* orthorhombic Rb2Ga2SiGe (space group No. 38): SCAN calculated VBM–CBM gap 0.20 eV
* SnSSe (space group Pmn21): rVV10 average volume per atom 25.4 Å^3/atom